First-principles data

formula	space group	case	method	result
Co2Pd2Cu	I4mm, tetragonal	-	LDA	calculated bandgap 0.00 eV
Pt2PdFe9	P4/mmm, tetragonal	-1.5% uniaxial strain along [001]	EAM (force field)	strain energy -0.020 meV per atom; σ (uniaxial, tension positive) 0.121 GPa
Ba2MgSeO6	Fm-3m, cubic	+2.4% biaxial strain in the (001) plane	revTPSS	calculated bandgap 0.78 eV
Hf6VSb2	P-62m	-	LDA (VWN)	density of electronic states g(E) within roughly 0.2 eV on either side of the Fermi level 0.798 states/eV per atom